Task: estimate the DFT-r2SCAN result for the (001) VWNi$_2$B$_2$ surface (No. 31) (spin polarization neglected).
Answer: surface energy γ 3.5 J m-2

Task: estimate the DFT-r2SCAN result for the (0001) Pb$_2$ThO$_4$ surface (No. 166).
Answer: surface energy γ 0.0 J m-2

Task: estimate the r2SCAN+rVV10 result for the (301) surface of LiBaAgSnS4 (I-4).
Answer: surface energy γ 0.7 J m-2

Q: What does DFT-r2SCAN give for the (01$\bar{1}$2) Ba$_3$Sb$_2$Te$_6$ surface (No. 167)?
A: The surface energy γ is 0.2 J m-2.

Task: estimate the DFT-r2SCAN result for the (110) surface of In2GaN3 (Pna21).
Answer: surface energy γ 1.6 J m-2

Task: estimate the DFT-r2SCAN result for the (010) CaMgAl$_2$Si$_2$N$_6$ surface (No. 7).
Answer: surface energy γ 1.6 J m-2

Q: What does DFT-r2SCAN give for the (120) MgGa$_2$GeN$_4$ surface (No. 31)?
A: The surface energy γ is 1.9 J m-2.

Task: estimate the r2SCAN+rVV10 result for the (211) BaSn$_2$Bi surface (No. 123).
Answer: surface energy γ 0.4 J m-2